Computed values

| Formula | Space group | Functional | Lowest optical phonon at the zone centre (negative if imaginary) [cm⁻¹] |
|---|---|---|---|
| IrNiGe | P63/mmc | PET-OMat-S (machine-learned potential) | 30.20 |